Simulation summary

| Compound | Functional | Remark | Result |
|---|---|---|---|
| R-3m RbTbSe2(0001) on Fm-3m HfO2(111) | r2SCAN+rVV10 | - | work of separation 0.205 J/m²; shortest distance across 2.96 Å; interface dipole -1.25 eV |
| Ca<sub>2</sub>Si(011)/cubic BN(110) | r2SCAN+rVV10 | - | work of separation 0.852 J/m²; shortest distance across 2.31 Å; interface dipole -1.89 eV |
| Pm-3m PrCd(110) on Fm-3m PtIn2(110) | r2SCAN+rVV10 | - | work of separation 2.07 J/m²; shortest distance across 2.76 Å; contact potential -1.02 eV |
| CoB(110)/YGa<sub>2</sub>(10-11) | r2SCAN+rVV10 | - | work of separation 3.20 J/m²; shortest distance across 2.18 Å; contact potential 1.04 eV |
| K<sub>3</sub>Bi(0001)/Ge<sub>2</sub>As<sub>2</sub>Te<sub>5</sub>(0001) | r2SCAN+rVV10 | - | work of separation 0.413 J/m²; shortest distance across 3.38 Å; interface dipole -2.05 eV |
| ThNiSn(110)/BAs(110) | r2SCAN+rVV10 | - | work of separation 2.05 J/m²; shortest distance across 2.34 Å; interface dipole -1.46 eV |
| SrHg(110)/InSb(110) | r2SCAN+rVV10 | this method failed a lab check: work of separation | work of separation 1.12 J/m² |
| Nb(100)/SrO(100) | r2SCAN+rVV10 | this method failed a lab check: work of separation | work of separation 1.41 J/m² |
| K(110)/TaB<sub>2</sub>(10-11) | r2SCAN+rVV10 | - | work of separation 1.01 J/m²; shortest distance across 2.93 Å; contact potential -2.07 eV |
| V(100)/PmPo(100) | r2SCAN+rVV10 | - | work of separation 1.68 J/m²; shortest distance across 2.79 Å; contact potential 0.905 eV |
| AgInTe<sub>2</sub>(001)/SiS<sub>2</sub>(010) | r2SCAN+rVV10 | - | work of separation 0.102 J/m²; shortest distance across 3.65 Å; interface dipole 0.0449 eV |
| YAg(110)/Zr<sub>2</sub>Se(100) | r2SCAN+rVV10 | - | work of separation 1.76 J/m²; shortest distance across 2.82 Å; contact potential -0.523 eV |
| Ni<sub>2</sub>In<sub>3</sub>(10-10)/TiCoSb(110) | r2SCAN+rVV10 | this method failed a lab check: work of separation | work of separation 2.27 J/m² |
| Bi<sub>2</sub>TeO<sub>6</sub>(010)/ZnAs(100) | r2SCAN+rVV10 | - | work of separation 1.01 J/m²; shortest distance across 1.99 Å; interface dipole -0.849 eV |
| V<sub>3</sub>B<sub>4</sub>(001)/FeSe<sub>2</sub>(101) | r2SCAN+rVV10 | this method failed a lab check: work of separation | work of separation 2.66 J/m² |
| Pm-3n Nb3Au(110) on Fd-3m LuIr2(110), fit 2 | r2SCAN+rVV10 | - | work of separation 5.87 J/m²; shortest distance across 2.54 Å; contact potential -0.566 eV |